First-principles data

| crystal | symmetry | theory | remark | result |
|---|---|---|---|---|
| monoclinic magnesium molybdenum oxide (MgMo3O6) | C2, No. 5 | r²SCAN+U | not an altermagnet | current spin polarization along the optimal direction 0.00 %; maximum altermagnetic splitting ΔE_max 0.00 eV; average altermagnetic spin splitting 0.000 eV |
| FeMoO4 | P-1 | r²SCAN+U | not an altermagnet | current spin polarization along the optimal direction 0.00 %; maximum altermagnetic splitting ΔE_max 0.00 eV; average altermagnetic spin splitting 0.000 eV |
| tetragonal bismuth chromium oxide (BiCrO4) | I4_1md, No. 109 | r²SCAN+U | - | current spin polarization along the optimal direction 0.00 %; maximum altermagnetic splitting ΔE_max 0.00 eV; average altermagnetic spin splitting 0.000 eV; energy by which the lowest altermagnetic ordering is favored over its best non-AM competitor -5.3 meV per magnetic atom |
| tetragonal nickel manganese oxide (NiMn2O6) | P4_2/mnm, No. 136 | r²SCAN+U | not an altermagnet | current spin polarization along the optimal direction 0.00 %; maximum altermagnetic splitting ΔE_max 0.00 eV; average altermagnetic spin splitting 0.000 eV |
| monoclinic Sr2Bi2NiMnGe2O12 | Cc, No. 9 | DFT (r2SCAN) | not an altermagnet | current spin polarization along the optimal direction 0.00 %; maximum altermagnetic splitting ΔE_max 0.00 eV; average altermagnetic spin splitting 0.000 eV |
| V2MoO4 | P4122 | r²SCAN+U | not an altermagnet | current spin polarization along the optimal direction 0.00 %; maximum altermagnetic splitting ΔE_max 0.00 eV; average altermagnetic spin splitting 0.000 eV |
| tetragonal Nd2Fe2O3Se2 | I4/mmm, No. 139 | DFT (r2SCAN) | - | current spin polarization along the optimal direction 0.00 %; maximum altermagnetic splitting ΔE_max 0.00 eV; average altermagnetic spin splitting 0.000 eV; energy by which the lowest altermagnetic ordering is favored over its best non-AM competitor -38.4 meV per magnetic atom |
| corundum-type dicobalt trioxide | - | r²SCAN+U | - | current spin polarization along the optimal direction 0.00 %; maximum altermagnetic splitting ΔE_max 0.00 eV; average altermagnetic spin splitting 0.000 eV |
| orthorhombic MoNBr2 | Ama2, No. 40 | r²SCAN+U+rVV10 | not an altermagnet, but too close in energy to one to be ranked | current spin polarization along the optimal direction 0.00 %; maximum altermagnetic splitting ΔE_max 0.00 eV; average altermagnetic spin splitting 0.000 eV |
| tetragonal Mn2CoGa intermetallic | P4_2/mnm, No. 136 | DFT (r2SCAN) | - | current spin polarization along the optimal direction 31 %; maximum altermagnetic splitting ΔE_max 0.57 eV; average altermagnetic spin splitting 0.073 eV; energy by which the lowest altermagnetic ordering is favored over its best non-AM competitor 46.0 meV per magnetic atom |
| cubic molybdenum cobalt carbide (Mo3Co2C) | P4_132, No. 213 | DFT (r2SCAN) | not an altermagnet | current spin polarization along the optimal direction 0.00 %; maximum altermagnetic splitting ΔE_max 0.00 eV; average altermagnetic spin splitting 0.000 eV |
| orthorhombic perovskite cupric selenite | - | r²SCAN+U+rVV10 | not an altermagnet | current spin polarization along the optimal direction 0.00 %; maximum altermagnetic splitting ΔE_max 0.00 eV; average altermagnetic spin splitting 0.000 eV |
| cubic scandium technetium oxide (Sc2Tc2O7) | Fd-3m, No. 227 | DFT (r2SCAN) | not an altermagnet | current spin polarization along the optimal direction 0.00 %; maximum altermagnetic splitting ΔE_max 0.00 eV; average altermagnetic spin splitting 0.000 eV |
| monoclinic copper oxoselenite | Cc, No. 9 | r²SCAN+U | not an altermagnet, but too close in energy to one to be ranked | current spin polarization along the optimal direction 0.00 %; maximum altermagnetic splitting ΔE_max 0.00 eV; average altermagnetic spin splitting 0.000 eV |
| orthorhombic manganese iron boride (MnFe2B4) | Immm, No. 71 | DFT (r2SCAN) | not an altermagnet | current spin polarization along the optimal direction 0.00 %; maximum altermagnetic splitting ΔE_max 0.00 eV; average altermagnetic spin splitting 0.000 eV |
| Ce2CoSe4 | Pc | DFT (r2SCAN) | not an altermagnet | current spin polarization along the optimal direction 0.00 %; maximum altermagnetic splitting ΔE_max 0.00 eV; average altermagnetic spin splitting 0.000 eV |